DFT results

crystal  symmetry  system  functional  remark  result  experimental value
Al2LiNaS4  P3m1, trigonal  (11-20) facet, d_slab = 3.8 Å  PBE  -  electron affinity 2.98 eV  -
Ga4SbAs3  P3m1, trigonal  neutral Sb vacancy, 32 atoms/cell  r²SCAN+rVV10  doubtful  total spin moment m_s of the cell 0.425 μ_B; maximum site-projected spin moment 0.050 μ_B  -
GaAl2NP2  P3m1, trigonal  (11-20) facet, d_slab = 3.6 Å  PET-OMAD-S (machine-learned potential)  -  specific surface energy 0.48 J/m²  -
Cd2Cs2I5Br  I4/mmm, tetragonal  -  MACE-MPA-0 (machine-learned potential)  -  V/N 43.0 Å³/atom  -
gold diantimonide  Pa-3, cubic  -  r²SCAN+rVV10  -  calculated bandgap energy 0.00 eV  band gap 0 eV (a metal, no gap)
D023-Ga3Zr  -  (100) facet, d_slab = 8.0 Å  r2SCAN  doubtful: it includes the strain energy of another functional's geometry  specific surface energy 1.37 J/m²  -
SnHfO4  Cmmm, orthorhombic  (010) facet, d_slab = 13.7 Å  HSE06@PBE  -  electron affinity 5.06 eV  -
AlGa2InO6  R3, rhombohedral  -  PBE+D3(BJ)  -  calculated bandgap energy 2.76 eV  -
GeSb2Se4  R3m, rhombohedral  free-standing 2D crystal, 1 ML  revTPSS  doubtful  electron affinity 5.58 eV  -
Al5Zn2  C2/m, monoclinic  neutral Al vacancy (next to 10 Al and 2 Zn), in the zinc-rich limit, using a cell of 35 atoms  PBE  -  formation energy E_f 0.52 eV  -
Ni2CuI6  C2/m, monoclinic  free-standing 2D crystal, 1 ML  r²SCAN+rVV10  not the ground state  N(E_F) 0.454 states/eV per atom; near-E_F spin polarization 4.79 %; maximum site-projected spin moment 1.359 μ_B  -
CdHgZnTe3  Imm2  (010) surface, 9.2 Å film  HSE06@PBE  -  electron affinity 3.83 eV  -
Zr4C3N  R-3m  neutral C vacancy (site 2 of 2), 32-atom cell, from the pure elements  LDA  doubtful: it includes the strain energy of another functional's geometry  formation energy E_f 1.48 eV  -
Zn2SSe  P-4m2, tetragonal  neutral Zn-on-S antisite, 32 atoms/cell  PBE  doubtful  total spin moment m_s of the cell 2 μ_B  -
GaInPAs  R3m, rhombohedral  (11-20) facet, d_slab = 8.3 Å  HSE06@PBE  -  electron affinity 3.69 eV  -
GeSc2SeTe3  Imm2  (100) surface, 8.7 Å film  rev-vdW-DF2  -  electron affinity 4.38 eV  -
rock-salt HfC  Fm-3m  (001) surface, 4.6 Å film  PBE  doubtful  density of states N(E) averaged over approximately E_F ± 0.2 eV 0.115 states/eV per atom  -
Sn4Ge3C  P-43m, cubic  -  PBE  -  formation energy from the elements 0.35 eV atom⁻¹  -
Mo4Se5S3  -  free-standing 2D crystal  r2SCAN  doubtful: it includes the strain energy of another functional's geometry  formation energy from the elements -0.82 eV atom⁻¹  -
SnAuCu  I4/mmm, tetragonal  (001) facet, d_slab = 6.5 Å  PBE  -  work function φ 4.38 eV  -
SnSiO4  P321  -  rigid-ion Morse (force field)  -  maximum zone-centre vibrational frequency of the computational cell 1047 cm^-1  -
beta-germanium nitride  P6_3/m, hexagonal  (0001) facet, d_slab = 7.8 Å  PBE  -  specific surface energy 1.94 J/m²  -
GeSiO4  P2_12_12, orthorhombic  neutral O vacancy (next to 1 Ge and 2 Si), 24 atoms/cell  PBE0@PBE  -  calculated maximum bandgap in the neighbourhood of the Fermi energy 4.572 eV; calculated ε(lowest unoccupied) − ε(highest occupied) 4.572 eV  -
Sn2CuAu  R3, rhombohedral  Ga-for-Au substitution (site 1 of 3), on 1 of 6 sublattice sites  PBEsol  -  ΔE_sub 0.51 eV  -
Al4BSb2As3  Imm2, orthorhombic  -  SevenNet-0 (machine-learned potential)  -  isotropic shear modulus μ (Hill approximation) 28.58 GPa; Hill-averaged Young's modulus 75.62 GPa; maximum zone-centre vibrational frequency of the computational cell 586.5 cm^-1; ΔE_mix vs. Imm2 Al4BSb5 and Imm2 Al4BAs5 -3.805 meV/atom; polycrystalline Poisson's ratio ν (Hill average) 0.323; Vickers hardness H_V from an empirical formula 4.316 GPa  -
In3ScO6  R3, rhombohedral  Pb-for-In substitution (site 3 of 3), on 1 of 12 sublattice sites  r2SCAN  doubtful: it includes the strain energy of another functional's geometry  ΔE_sub 2.63 eV  -
TiBr3  R-3  sheet, 2 layers  HSE06  -  maximum site-projected spin moment 0.859 μ_B  -
Bi2Cd2O4BrCl  Pm, monoclinic  -  PBE+D3(BJ)  -  V/N 19.7 Å³/atom  -
TlAlSe2  I4/mcm  -  r2SCAN  -  V/N 26.6 Å³/atom  -
AlGa3P4  P-4m2, tetragonal  neutral P-on-Ga antisite (site 2 of 2), 32 atoms/cell  PBE  -  calculated maximum bandgap in the neighbourhood of the Fermi energy 0.427 eV; calculated ε(lowest unoccupied) − ε(highest occupied) 0.000 eV  -
Nb3W  Fm-3m  (110) surface, 9.2 Å film  PBE  -  specific surface energy 2.35 J/m²  -
AlInN2  P3m1, trigonal  (11-20) facet, d_slab = 5.0 Å  HSE06@PBE  -  electron affinity 4.17 eV  -